Simulation summary

B3LYP-D4/C-PCM with no outer waters run on aqueous species SiF₅(OH)²⁻, octahedral, singlet finished: minimum bond length r_min(Si–F) = 1.714 Å, longest Si–F bond length = 1.729 Å, Si–OH distance = 1.756 Å